Simulation summary

| formula | space group | system | functional | minimum distance between the two lead atoms [angstrom] |
|---|---|---|---|---|
| Nb2PbLi5O8 | #3 | intermediate pair | r2SCAN | 3.922 |
| Li8PbNa7S8 | #8 | intermediate pair | HSE06 | 3.053 |
| PbIn9Ag2 | #1 | intermediate pair | r2SCAN | 3.835 |
| PbSn5SiO8 | #115 | intermediate pair | HSE06 | 4.993 |